Simulation summary

Y4Co3Zn (Pmm2) by r2SCAN meta-GGA → formation energy -0.1 eV/atom
LaMgPd4 (F-43m) by r2SCAN meta-GGA → formation energy -0.7 eV/atom
CaPt2Cu3 (P6/mmm) by r2SCAN meta-GGA → formation energy -0.4 eV/atom
LaCrOSe2 (C2/m) by r2SCAN meta-GGA → formation energy -2.2 eV/atom
C10H12N6O4S2 (P-1) by r2SCAN+rVV10 → formation energy -0.3 eV/atom
UNp2HfN4 (P2/m) by r2SCAN meta-GGA → formation energy -1.7 eV/atom
GdY2Mg3Ru2Pt (Amm2) by r2SCAN meta-GGA → formation energy -0.5 eV/atom
K2CeSe3 (C2/m) by r2SCAN+rVV10 → formation energy -1.7 eV/atom
LaHf2Rh2 (I4/mmm) by r2SCAN meta-GGA → formation energy -0.7 eV/atom
Ti4Co2Ni3 (C2/m) by r2SCAN meta-GGA → formation energy -0.3 eV/atom
Mg16MnAl12 (R3m) by r2SCAN meta-GGA → formation energy 0.0 eV/atom
Ag5Sb (C2/m) by r2SCAN meta-GGA → formation energy 0.1 eV/atom
Hf6GaBi2 (P-62m) by r2SCAN meta-GGA → formation energy -0.3 eV/atom
Mg3GaSn2 (C2/c) by r2SCAN meta-GGA → formation energy -0.1 eV/atom
LiGaUBr6 (P-31c) by r2SCAN+U → formation energy -1.4 eV/atom
U2ReSi3 (P63/mmc) by r2SCAN meta-GGA → formation energy -0.4 eV/atom
AgNiF3 (R-3) by r2SCAN+U → formation energy -1.8 eV/atom
LuFeTeO6 (P-31c) by r2SCAN+U → formation energy -2.2 eV/atom
CaNiSc4O8 (R3m) by r2SCAN+U → formation energy -3.4 eV/atom
Zr4AlPN2 (P-6m2) by r2SCAN meta-GGA → formation energy -1.4 eV/atom
Sr5Ge7 (P-62m) by r2SCAN meta-GGA → formation energy -0.6 eV/atom
CmSb3S6 (P21/m) by r2SCAN+rVV10 → formation energy -0.8 eV/atom
Na2CuBr4 (C2/m) by r2SCAN+U+rVV10 → formation energy -1.2 eV/atom
Li2FeF6 (P42/mnm) by r2SCAN+U → formation energy -2.6 eV/atom